Computed values

Formula  Space group  System  Theory  Remark  Result  measured
MgHf3N4  Pm-3m  -  r²SCAN, Reuss's bound at 300 K  -  r2SCAN Reuss-averaged bulk modulus at 300 K 250.0 GPa  -
orthorhombic Sr2Ag3  Cmcm, no. 63  -  DFT-r2SCAN  -  shear elastic modulus 15 GPa; Young's modulus of elasticity 39 GPa  -
triclinic Hg7In32TcSe24(2-10) slab  P1, no. 1  -  r²SCAN+rVV10  perhaps lowered by a distortion  γ_surf 0.5 J m⁻²  -
rhombohedral Zr4PbC3  R-3m, no. 166  -  DFT-r2SCAN  -  volume 16 Å3/atom  -
In26BN27  F-43m  -  r²SCANh  -  calculated electronic band gap 0.5 eV  -
monoclinic La4PtO8  C2/m, no. 12  -  r²SCAN+U+rVV10  -  calculated electronic band gap 2.3 eV  -
orthorhombic ThIr  Cmcm, no. 63  -  DFT-r2SCAN  -  ρ_calc 15.02 g/cm^3; E_hull (compound itself excluded from the hull) -181 meV per atom; cohesive energy per atom 7.62 eV/atom; DOS at the Fermi level 0.59 per eV per atom  -
tetragonal HoTiGe(001) slab  P4/nmm, no. 129  -  DFT-r2SCAN  -  work function Φ 2.9 eV  -
triclinic Sr15In16SnO40  P1, no. 1  -  r²SCANh  -  volume 16 Å3/atom  -
monoclinic Ba2Nb2O7(110) slab  C2/m, no. 12  -  DFT-r2SCAN  -  γ_surf 0.5 J m⁻²  -
trigonal magnesium antimonide  -  -  DFT-HSE06  -  calculated direct gap Eg^dir 1.76 eV; calculated band gap including spin-orbit coupling 0.46 eV; ρ_calc 4.02 g/cm^3; E_hull (compound itself excluded from the hull) 12 meV per atom  band gap 0.82 eV (α, 298 K), density 4.088 g/cm³ (α)
orthorhombic NbRhP(013) slab  Pnma, no. 62  -  DFT-r2SCAN  -  work function Φ 4.2 eV  -
tetragonal LiAlGeTe4  I-4, no. 82  -  DFT-HSE06  -  calculated direct gap Eg^dir 2.08 eV; calculated band gap including spin-orbit coupling 1.08 eV  -
TiCoPt  Cmcm  -  DFT-r2SCAN  -  shear elastic modulus 76 GPa; Young's modulus of elasticity 202 GPa  -
Zn4Ni5Te3O18  P3  -  r²SCAN+U  the magnetic order is undecided  net magnetic moment μ 0.1 Bohr magnetons per atom  -
orthorhombic ordered Sc0.5Al0.5N(100) slab  Pmc21, no. 26  -  DFT-r2SCAN  -  γ_surf 1.8 J m⁻²  -
rhombohedral CaSc2Te4  R-3m, no. 166  -  DFT-r2SCAN  -  shear elastic modulus 15 GPa; Young's modulus of elasticity 38 GPa  -
rock-salt TiC  Fm-3m  (100) surface  the study of adsorption in HSE06 (starting from r²SCAN's structures)  -  adsorption energy E_ads of H at the HSE06 level -0.64 eV; adsorption energy E_ads of N at the HSE06 level 0.23 eV; HSE06 adsorption energy difference ΔE_H* − ΔE_N* -0.87 eV  -
monoclinic Y6Se5S  C2/m, no. 12  -  DFT-r2SCAN  -  ΔEf -2.1 eV/atom  -
fluorite-type CoSi2  Fm-3m  (111) surface, no spin  r²SCAN+rVV10  -  γ_surf 1.9 J m⁻²  -
monoclinic Co23Rh24PdAs24  Pm, no. 6  -  DFT-r2SCAN  the magnetic order is undecided  net magnetic moment μ 0.3 Bohr magnetons per atom  -
TiTa2Se4  C2/m  -  r²SCAN+rVV10  -  volume 20 Å3/atom  -
cubic AlMo4S8  F-43m, no. 216  -  DFT-r2SCAN  -  bulk modulus B0 98 GPa  -
cubic Sc6Rh7Al16  Fm-3m, no. 225  -  DFT-r2SCAN  -  shear elastic modulus 77 GPa; Young's modulus of elasticity 194 GPa  -